## ordered Sn0.25Ge0.75 in R3m
vdW-DF-C09 results
density of states within about 0.2 eV of the Fermi energy: 0.055 states/eV per atom